Calculations on the reaction CH3CH(CH3)CH3* → CH3CH(CH2)CH3* + H* on Al/Cu-terminated θ-CuAl2(101) with harmonic transition-state theory on RPBE//rev-vdW-DF2 (remark: the reactant is unbound in this method, so this means little) yield a log10(k_1/s⁻¹), forward step, T = 200 °C of -5.4, a log10(k_1/s⁻¹), forward step, T = 300 °C of -2.4 and a log10(k_1/s⁻¹), forward step, T = 400 °C of -0.2.
With r2SCAN+rVV10, we obtain for a single Ni adatom on Ru(0001) under 1.5% of biaxial tension (remark: not checked against measurements) a surface migration energy by the hopping mechanism, easiest direction of 0.305 eV.
Calculations on an In atom (bonded to 5 O and 1 H; to 6 O without the defect; 2.00 Å from the defect) at an O vacancy with one H 2.6 Å away (charge -1; as H on metal; the missing O was bonded to 3 In and 1 Ga; the metals nearest to the vacant site are In at 1.7 Å, Ga at 2.2 Å, In at 2.2 Å, Ga at 2.5 Å and Ga at 3.5 Å) in amorphous In-Ga mixed oxide with a molar In-to-Ga ratio of 2:1 with LAK on r2SCAN geometries (remark: such values missed their lab check, which had only other elements; a learned potential made the glass; metals trap two of the electrons, and in HSE06 such forms are almost never as stable as charge +1) yield a ¹¹⁵In quadrupole coupling C_Q (eQV_zz/h) of 258 MHz.
Calculations on the reactant complex of the gas-phase abstraction Rh(EtCp)(chd) + Br → Rh(cyclo[C(CHCH3)CHCHCHCH])(chd) + HBr (doublet; chd: 1,3-cyclohexadiene) with ωB97X-D3(BJ) yield an entropy relative to the separated reactants at 298 K and 1 bar of -121.7 J/(mol K), an additional inter-reactant Rh–Br bond distance of 2.63 Å, a Rh-Br Mayer bond order (extra bond between the reactants) of 0.66, a Hirshfeld group charge Q of the atoms originating from the first reactant of 0.37 e and a total spin population on the atoms of the first reactant of 0.84.
Calculations on an ordered monolayer of the phosphonic acid C12H11O3P (R-PO(OH)2 → RPO3H* + ½ H2, R = biphenyl-4-yl) on pristine Ni(111) (molecular coverage 3.85 nm⁻², 2 per periodic cell) with rev-vdW-DF2 (remark: this kind of calculation missed its lab check) yield a SAM thickness (uncoated surface's top atom to molecules' top atom, H atoms excluded) of 10.2 Å.
Calculations on a free-standing Hf0.5Zr0.5O2 slab (parent phase: tetragonal P42/nmc, orientation: (101), cation layers: 6) (Miller indices w.r.t. a = 3.6, b = 3.6, c = 5.2 Å, alternating Hf/Zr planes, clean, 1 V_O and 1 Be_Hf per 45 Å², subsurface dopants (cation layer 2)) with one-shot HSE06 on r2SCAN+rVV10 orbitals and geometries (remark: the same calculation in r2SCAN+rVV10 missed its lab check; the doped film is only metastable; the doped film is only metastable with the dopants in the middle; includes a rearrangement of a face with the dopants in the middle) yield a Be segregation energy relative to the film centre, negative when favourable of -1.001 eV per Be.
With RPBE//r2SCAN+rVV10, we obtain for the reaction Ni(OCH3)* + Cl* → NiCl(OCH3)(g) at the added Ni atom (originally bonded to 4 Cl) on NiCl2(10-14) with one added NiCl2 unit (1.44 nm² cell) (remark: not checked against measurements; its electronic state is in doubt) an E_des of the etch product of 0.20 eV.
With DD-PBE0, we obtain for amorphous indium aluminum oxide (In:Al = 2:1 in atomic ratio) with interstitial hydrogen (site average, E_F at the conduction-band edge, referenced to ½H2) (remark: a learned potential made the glass; not checked against measurements; some of its traps are shallow in r2SCAN, and may ionise in a larger cell) an E_f (q = -1) of 0.04 eV.
Calculations on a single W adatom on Cu(111) with Pd in a quarter of its top layer with r2SCAN+rVV10 (remark: not checked against measurements; the added element's arrangement is assumed) yield a surface migration energy by the hopping mechanism, easiest direction of 0.143 eV.
With HSE06-D3(BJ) on r2SCAN+rVV10 geometries, we obtain for a bilayer of α-In2Se3-type Al2Se3 (fourfold side down) on α-In2Se3-type Al2Se3 (fourfold side up) in AcBbA BcCaB stacking (sites lettered from the bottom, anions in capitals) (remark: not checked against measurements) a Δφ (electrostatic potential in vacuum, above minus below) of 6.4 mV.
With HISS, we obtain for the Cd_In defect in bixbyite In2O3 (Ia-3) (In site type: 6 × O at mean 2.19 Å, spin polarization 1 μB at q = 0 and 0 μB at q = -1) (remark: such barriers missed their lab check, and real ones can be far lower) a classical barrier to electron trapping by the defect in charge state 0, from configuration-coordinate curves of 0.84 eV and a Marcus barrier for conduction-band electron capture by the 0 charge state of 1.17 eV.
In the lab, Si (Fd-3m) shows a defect level above the valence band of 0.03 eV (for O, acceptor) and a defect level below the conduction band of 0.16 eV (for O, acceptor (-/0), off-centre substitutional site). With DFT-HSE06, we obtain for the O_Si defect in Si (net spin moment: 0 μB for charge 0, 1 μB for charge -1) (remark: it has rearranged away from the named sites) an acceptor ionization energy (0/-) of 0.88 eV and a (0/-) CTL below the CBM of 0.26 eV.